First-principles data

Bi3SbTe6 (#6), atomically thin sheet, 1 layer
functional: HSE06@PBE
calculated electronic band gap: 1.4 eV